Q: What does r2SCAN shifted to the HSE06 gap give for AgCuHgGeS₄ (I-4, #82)?
A: The computed E_onset − Eg is 0.02 eV, the direct absorption onset at α = 10 μm⁻¹ is 2.16 eV, the linear absorption coefficient (direct transitions, 589 nm) is 9.2 per μm and the limiting efficiency of a 0.5-micrometre-thick solar cell based on the direct absorption spectrum is 31.0 %.

Q: What does r2SCAN meta-GGA give for ScMg2Pt9 (P4/mmm)?
A: The electronic DOS at the Fermi energy is 0.81 per eV per atom.

Q: What does r2SCAN meta-GGA give for CaRhO₃ (P2₁/m, #11)?
A: The ρ × λ (worst axis) is 300 ×10⁻¹⁶ Ω m² and the transport spin polarisation is -100 %.

Task: estimate the r2SCAN+rVV10 result for VN₃S₂Br₂ (P-1, #2).
Answer: principal EFG component Vzz at the V site -5.59 ×10²¹ V/m², asymmetry parameter of the electric field gradient at V 0.52, magnitude of the V quadrupole coupling constant 7.03 MHz and frequency of the uppermost V NQR line 1.46 MHz

Task: estimate the r2SCAN+SOC result for KSnVO₅ (C2/c, #15).
Answer: r2SCAN band gap with spin-orbit coupling 2.69 eV

Q: What does r2SCAN+U give for Y₈Cu₇MgO₂₀ (P1, #1)?
A: The mean net atomic charge of Y from Bader analysis is 2.24 e, the mean net atomic charge of Cu from Bader analysis is 1.11 e, the mean net atomic charge of Mg from Bader analysis is 1.74 e and the mean net atomic charge of O from Bader analysis is -1.37 e.

Task: estimate the r2SCAN meta-GGA result for Cr₄AuGaC₂ (P-6m2, #187).
Answer: real permittivity ε′ at 633 nm -3.2 and imaginary part of the dielectric function at 633 nm 20

Task: estimate the r2SCAN meta-GGA result for Ca₂RuIr₃Ge₄ (P-4m2, #115).
Answer: per-atom electron population of the occupied Ru(4d) states 7.6, occupied Ru 4d band center relative to the Fermi level -2.05 eV, per-atom electron population of the occupied Ir(5d) states 8.2, occupied Ir 5d band center relative to the Fermi level -2.97 eV, per-atom electron population of the occupied Ge(4s) states 1.4 and occupied Ge 4s band center relative to the Fermi level -9.41 eV